| formula | space group | case | functional | remark | result |
|---|---|---|---|---|---|
| interstitial Ru in amorphous As2Se3 | - | charge state 0, averaged over the lowest-energy site in each cell | DD-PBE0 on r²SCAN geometries | not checked against measurements; a learned potential made the glass; the guest binds to a flaw of the glass in some cells | solution energy (against a free Ru atom) -6.31 eV |
| diamond cubic Si | Fd-3m | Bi on Si's site next to interstitial Si, net spin 0 μB at charge +3 and 1 μB at charge +2 | DFT (r2SCAN) | one charge is never the lowest (negative U); the pair isn't bound at some charges; such values missed their lab check | relaxation energy (charge +3, from the geometry of charge +2) 0.32 eV; Huang Rhys factor (charge +3, from the geometry of charge +2) 17; effective phonon energy (charge +3, along the +3/+2 configuration coordinate) 19 meV; relaxation energy (charge +2, from the geometry of charge +3) 0.13 eV; Huang Rhys factor (charge +2, from the geometry of charge +3) 7.1; effective phonon energy (charge +2, along the +3/+2 configuration coordinate) 18 meV |
| reaction Rh(acac)(cod)* → Rh(cyclo[CH2CH2CHCHCH2CHCHCH])(acac)* + H* on Rh(211) | - | acac: acetylacetonate, cod: 1,5-cyclooctadiene | r²SCAN+rVV10//rev-vdW-DF2 | this method puts whole depositions too far uphill; an adsorbate's ring lies on the surface, and has nearly left its metal; the slab's lower magnetic state isn't used | reaction energy (each species adsorbed separately) -0.81 eV |
| Si3N4 (amorphous, surface NH2: 4.3 nm⁻², surface NH: 4.3 nm⁻²) | - | band of the antisymmetric Si-N stretch of N bonded to Hf and three Si (the higher in wavenumber of 2 such; 2 modes per cell) at the reacting site after the step N-H* + HfCl4 → N-HfCl3* + HCl, cell area 1.2 nm² | DFT-PBEsol | one small patch, and a learned potential made the glass; the product may have lower forms | mean length of the stretching bonds 1.780 Å |
| hydroxylated monoclinic HfO2(-111) with terminal and bridging OH densities of 2.3 and 2.3 nm⁻² respectively | - | band of the bend of OH bonded to two Hf (the 4th highest in wavenumber of 7 such; one mode per cell) at the reacting site before the step O-H* + O-Hf(OH)3* → (O)2Hf(OH)2* + H2O (earlier: HfCl4 binds at O-H and loses Cl as HCl, then H2O replaces the grafted group's Cl with OH, releasing HCl (three times)), cell area 1.3 nm² | DFT-PBEsol | not checked against measurements | infrared intensity (per cell, field normal to the surface) 41 km/mol |
| (Zn, Ti) co-doped layered hexagonal Al0.67Sc0.33N with 8.33% Zn and 8.33% Ti on the cation sites, layers held flat | - | no applied stress, one SQS realization with cell contents Al24Sc16Ti4Zn4N48 | DFT-PBEsol | not checked against measurements | energy relative to the wurtzite phase 15.1 meV per formula unit |
| SrF2(111) | - | reaction Sr(dmae)* + F* + Hdmae(g) → Sr(dmae)2* + HF(g) (dmae = 2-dimethylaminoethoxide) at a top Sr atom (originally bonded to 7 F), 1.29 nm² cell | rev-vdW-DF2//r²SCAN+rVV10 | not checked against measurements; crowded by its periodic images | reaction energy of the ligand's uptake 0.35 eV |
| amorphous Ta2O5 with 4.7 OH per nm² | - | surface Ta atom (bonded to 6 O, and to O of the adsorbate; 3.7 Å below the adsorbate-free surface's top heavy atom) beside the adsorbed product of the step O-Hf(C5H5)(NMe2)2* + H2O → O-Hf(C5H5)(NMe2)(OH)* + HNMe2 (earlier: HfCp(NMe2)3 binds at O-H and loses NMe2 as HNMe2), coverage 0.79 per nm² | PBEsol ΔSCF on r²SCAN+rVV10 geometries | its lab check passed, but had no case like this; one small patch, and a learned potential made the glass; the surface is metastable, as it has a lower form; its calibration, in a metal, may not carry over; the product may have lower forms; less sure for a transition metal in a compound | core-level Ta 4f7/2 binding energy (from the vacuum level of the adsorbate-free surface, calibrated to one measured line) 30.39 eV |